Computed values

amorphous Ta2O5 with 4.7 OH groups/nm², N atom (in C4H14N2OZr; bonded to H, 2 C and Zr; donating an H bond to O) of the adsorbed product of the step O-Zr(NMe2)3* + H2O → O-Zr(NMe2)2(OH)* + HNMe2 (earlier: Zr(NMe2)4 binds at O-H and loses NMe2 as HNMe2), coverage 0.79 per nm² / HSE06 ΔSCF on r2SCAN+rVV10 geometries (remark: not checked against measurements; one small patch, and a learned potential made the glass; the surface is metastable, as it has a lower form; one NMe2 had taken a further hydrogen beforehand, which the equation doesn't show; the product may have lower forms) / ΔEb(N 1s) vs. gas-phase Zr[N(CH3)2]4 (N bonded to 2 C and Zr) 1.96 eV
(-111) facet of monoclinic HfO2 hydroxylated to 2.3 terminal and 2.3 bridging OH sites per nm², band of the symmetric Mo-F stretch of F bonded to Mo (one mode per cell) at the reacting site before the step O-MoF5* + H2O → O-MoF4(OH)* + HF (earlier: MoF6 binds at O-H and loses F as HF), 1.3 nm² cell / r2SCAN+rVV10 (remark: other bonds also changed, which the equation doesn't show) / average length of the bonds undergoing the stretching vibration 1.845 Å / bond-parallel Cartesian force constant k∥ between the two bonded atoms 24.1 eV/Å²
a shorted capacitor of polar (Pca21) Hf0.5Zr0.5O2 (001) between Ti-ended TiB2(0001) electrodes, 8 cation planes thick, ordered alloy, AlB2-type TiB2 strained to fit the film, abrupt single-domain model, polarization counted from cubic fluorite, polarized from bottom to top, with one O moved from the film's outermost layer into the electrode at the top interface, one per 79 Å², neutral cell, planes counted from the interface that the polarization points away from / r2SCAN+rVV10 (remark: not checked against measurements) / local density of states at the Fermi energy in cation plane 7 0.19 per eV per cation / local density of states at the Fermi energy in cation plane 8 0.27 per eV per cation
the aqueous cleavage of the Si-O bond of Si(OSiH3)3-OSiH3 (a cluster model of SiO2) by water (helped by NH3), 3 further explicit waters, etchant at 1 mol/L, associative path / r2SCAN-D4/SMD//B3LYP-D4 (remark: this method missed its lab check; the change with temperature is unreliable) / log10 k (Eyring, per bond, k in s⁻¹, 80 °C, 1 M etchant) 1.0
reactant complex of the gas-phase reaction Mo(cyclo[CH2CHCHCHCHCHCH])(CO)2 + Si(OH)(CH3)(OSiH3)2 → MoH(cyclo[CH2CHCHCHCHCHCH])(OSi(CH3)(OSiH3)2)(CO)2, singlet; second reactant: a molecular model of a silanol beside a methyl; surface modeled: a low-k organosilicate / ωB97X-D3(BJ) / length of the H–O bond that is cleaved in the reaction 0.97 Å / Mayer bond order of the reaction's scissile H–O bond 0.90 / Mo-H internuclear distance for the bond formed in going from reactants to products 2.79 Å / Mayer bond order (MBO) of the Mo–H bond created during the reaction 0.00 / Mo-O internuclear distance for the bond formed in going from reactants to products 3.70 Å / Mayer bond order (MBO) of the Mo–O bond created during the reaction 0.00
Ti-O bond scission by aqueous HF2⁻ in TiF3-OSi(OH)3 (a model cluster for Ti silicate), 3 further explicit waters, etchant at 1 mol/L, a path on which the metal first binds the new group / PBE0-D3(BJ)/SMD//B3LYP-D4 (remark: this method missed its lab check; the change with temperature is unreliable; the metal has fewer neighbors than in many solids, so may react far more easily than its film; the metal may hold too few waters; ωB97M-V's barriers on metals are below measured ones; forms with a further bridge, which can be much lower, were left out) / log10 k (Eyring, per bond, k in s⁻¹, 80 °C, 1 M etchant) 7.9
GaSb (F-43m), Ge on Sb's site at the Sb core of the 90° Shockley partial, Burgers vector 1/6⟨112⟩, line along ⟨110⟩, glide plane (111), core structure: glide set, with the double-period reconstruction, one defect per 17.3 Å of line / r²SCAN / dNN(Ge) at the dislocation core, q = -1 2.44 Å / Loewdin partial charge of the germanium atom at the dislocation core, for overall defect charge -1 -0.06 e / core-centre distance of the minimum-energy site, charge -1 1.3 Å / excess Voronoi volume, in the undecorated dislocation core, of the lowest-energy site for defect charge -1 5.1 %
amorphous Ga-Zn oxide (Ga:Zn = 2:1), O atom (of those within 4 Å) whose 1s level changes most at an O vacancy holding one H (charge -1; with two electrons trapped on metals) / HSE06 on r2SCAN geometries (remark: such values missed their lab check; a learned potential made the glass; some sites may ionize in a larger cell; some sites include a lasting rearrangement of the glass) / absolute value of C_Q(¹⁷O), averaged over 26 sites 5.01 MHz / minimum absolute nuclear quadrupole coupling constant C_Q of oxygen-17 among 26 sites 2.39 MHz / largest absolute ¹⁷O quadrupole coupling constant C_Q among 26 sites 6.29 MHz / 1σ scatter of absolute ¹⁷O C_Q values over 26 sites 1.02 MHz / mean absolute ¹⁷O NQCC (C_Q) for the 11 sites with a first coordination shell of 2 Ga and 1 Zn 5.38 MHz / mean absolute ¹⁷O NQCC (C_Q) for the 3 sites with a first coordination shell of 2 Ga and 2 Zn 3.32 MHz
Si–Si bond oxidation in SiH2(SiH3)-SiH3 (Si cluster model) by aqueous HO2⁻, 4 further explicit waters, etchant at 1 mol/L, multistep oxidation / ωB97M-V/SMD//B3LYP-D4 (remark: this method missed its lab check; the change with temperature is unreliable) / Gibbs free energy barrier at 80 °C (largest rise from the reactants or any preceding minimum) 59.9 kJ mol⁻¹ / log10 k (Eyring, per bond, k in s⁻¹, 80 °C, 1 M etchant) 4.0
antiferrodistortive O3SrTi, point defect Tc(Ti), charge +2, spin 1/2, about C1 symmetry, nucleus: O with 1 Ti at 1.96 Å, 1 Tc at 1.98 Å and 2 Sr at 2.73 to 2.75 Å, 1.98 Å from the atom with the most spin / r2SCAN on HSE06 geometries (remark: some of the distortion may be the host's own) / ¹⁷O quadrupole coupling constant -2.69 MHz / atomic spin population (Voronoi partitioning) 0.051 electrons
gaseous TiCl3(NSi2H6), name: trichloro(disilylamido)titanium / G0W0@ωB97X-D3(BJ)//ωB97X-D3(BJ) (remark: not checked against measurements) / binding energy of the occupied level numbered 19 from the HOMO, degenerate sets counted once 25.8 eV
diamond (C), point defect Ag(C), charge -1, spin 1, about C3v symmetry, nucleus: C with 4 C at 1.54 to 1.56 Å, 2.97 Å from the atom with the most spin, mean of 3 alike / HSE / isotropic ¹³C hyperfine coupling constant 4.82 MHz / dipolar part of the ¹³C hyperfine interaction, (A∥ − A_iso)/2 -0.52 MHz / atomic spin population (Voronoi partitioning) 0.014 electrons / s-projected spin magnetization within the atom's PAW sphere 0.002 electrons / PAW-sphere p spin population of the atom 0.009 electrons
α-cristobalite SiO2(101) with 4.9 single silanols per nm², O atom (in Cl2HO3Si; bonded to 2 O) of the adsorbed product of the step O-SiHCl2* + O3 → O-SiCl2(OOOH)* (earlier: SiHCl3 binds at O-H and loses Cl as HCl), coverage 0.61 per nm² / r2SCAN ΔSCF on r2SCAN+rVV10 geometries (remark: not checked against measurements; the product may have lower forms; less sure, as electrons probably drifted into a level that the hole pulls down) / O 1s CLS vs. O bonded to 2 O in gas-phase O3 -6.17 eV / screening (final-state) part of the O 1s binding-energy shift vs. O bonded to 2 O in O3(g) -1.97 eV
Si3Ge (P-4m2) with Bi on 1.04% of the Si sites (3.8×10²⁰ cm⁻³), ordered alloy, periodic array of neutral dopants, site beside 2 Si and 2 Ge, at the undoped r2SCAN lattice, site symmetry mm2, no spin-orbit coupling / HSE06 on r2SCAN geometries (remark: this method missed its lab check; another form is close in energy, and other methods may prefer it; the sampled k-points may miss some valleys) / electron optical mass in the jellium-doped pure host at equal carrier density 0.419 mₑ / unscreened free-carrier plasma energy of the undoped crystal with as many electrons and a uniform neutralising background 1.11 eV
cubic O3Sc2 (Ia-3), N(O)–H(i) complex, in its lowest form at each charge / HSE (remark: the pair may not be bound; the supercell may bias an open shell's anisotropy; not checked against measurements) / ε(+3/0) − E_VBM at ΔV/V = -1.5% (hydrostatic) 1.333 eV / ε(+3/0) − E_VBM at ΔV/V = +1.5% (hydrostatic) 1.409 eV / (+3/0) transition level above the valence band maximum under -2% biaxial (001) in-plane strain, for the lowest-energy orientation 1.312 eV / (+3/0) transition level above the valence band maximum under +2% biaxial (001) in-plane strain, for the lowest-energy orientation 1.389 eV / CTL (+3/0) from the valence band edge at -1% strain, [110] uniaxial loading, most favourable orientation 1.363 eV / CTL (+3/0) from the valence band edge at +1% strain, [110] uniaxial loading, most favourable orientation 1.374 eV
zinc-blende GeSi (F-43m), Va(Ge)–Va(Ge) complex, an ordered alloy, net spin 1 μB at charge -1 and 0 μB at charge -2 / r2SCAN + one-dimensional multiphonon theory with HSE06 coupling (remark: the same atoms are lower as another defect; from an extrapolated curve; such values missed their lab check badly, and real capture can be far faster) / σn (direct multiphonon, 300 K, q = -1) 4.9e-17 cm²